Formula & Method & Remark & Result \\
\hline
hafnium silicon zirconium aluminum oxide glass (Si/(Hf+Si+Zr+Al) = 0.25, Zr/(Hf+Si+Zr+Al) = 0.17, Al/(Hf+Si+Zr+Al) = 0.1) & r²SCAN+rVV10 & a learned potential made the glass & gravimetric density 6.255 g cm⁻³; modulus of elasticity 116 GPa; average cation CN 5.45; mean nearest-neighbour bond distance 1.995 Å; formation energy per atom (E_form) -3.44 eV per atom \\
aluminum barium silicon zirconium oxide glass (Ba/(Al+Ba+Si+Zr) = 0.25, Si/(Al+Ba+Si+Zr) = 0.16, Zr/(Al+Ba+Si+Zr) = 0.05) & r²SCAN & a learned potential made the glass & static k value 9.28 \\
silicon boron zinc oxide glass (B/(Si+B+Zn) = 0.32, Zn/(Si+B+Zn) = 0.07) & r²SCAN+rVV10 & a learned potential made the glass & gravimetric density 2.266 g cm⁻³; modulus of elasticity 42.0 GPa; average cation CN 3.66; mean nearest-neighbour bond distance 1.574 Å; formation energy per atom (E_form) -2.75 eV per atom \\
Te-Ge-Se-S glass (27 at.% Ge, 26 at.% Se and 10 at.% S, balance Te) & r²SCAN with HSE06's shift & a learned potential made the glass; this method failed a lab check: Tauc gap, between like materials & computed band gap energy by the Tauc method 0.868 eV \\
Si₀.₄₃₉C₀.₅₆₁:H glass (34 at.% H, density 2.039 g/cm³) & r²SCAN & a learned potential made the glass & static k value 6.57 \\
hafnium tantalum silicon oxide glass (Ta/(Hf+Ta+Si) = 0.35, Si/(Hf+Ta+Si) = 0.25) & r²SCAN+rVV10 & a learned potential made the glass & gravimetric density 7.001 g cm⁻³; modulus of elasticity 103 GPa; average cation CN 5.50; mean nearest-neighbour bond distance 1.963 Å; formation energy per atom (E_form) -3.25 eV per atom \\
Si:H glass (42 at.% H, density 1.839 g/cm³) & r²SCAN with HSE06's shift & a learned potential made the glass; this method failed a lab check: refractive index & refractive index n at λ = 633 nm 3.116 \\
titanium barium oxide glass (Ba/(Ti+Ba) = 0.49) & r²SCAN+rVV10 & a learned potential made the glass & gravimetric density 4.674 g cm⁻³; modulus of elasticity 58.8 GPa; average cation CN 6.21; mean nearest-neighbour bond distance 2.421 Å; formation energy per atom (E_form) -3.35 eV per atom \\
ZrScON glass (34.1 at.% Zr, 5.1 at.% Sc, 31 at.% O and 29.8 at.% N) & r²SCAN & a learned potential made the glass & static k value 27.4 \\
amorphous Al40Ta31Si29 oxide & r²SCAN & a learned potential made the glass & formation energy per atom (ΔEf) -2.985 eV per atom \\
amorphous As5S50Te45 & r²SCAN & a learned potential made the glass & static k value 22.1 \\
Se-Si-Te glass (31 at.% Si and 19 at.% Te, balance Se) & r²SCAN & a learned potential made the glass & static k value 7.15 \\